DFT results

compound & method & electronic density of states near the Fermi level (within about 0.4 eV) [states/eV per atom] \\
\hline
B2 InRh & BLYP & 0.512 \\